* bare Si(001) slab with the (2×1) reconstruction, band of the twist of SiH2 bonded to two Ge (one mode per cell) at the reacting site after the step SiH2(g) → SiH2* (at neighbouring atoms of two dimers in one row (bare Ge and bare Ge)), computational cell 2.4 nm² in area: r2SCAN+rVV10 (remark: the product may have lower forms) harmonic wavenumber 571 cm-1, harmonic wavenumber with D in place of H 406 cm-1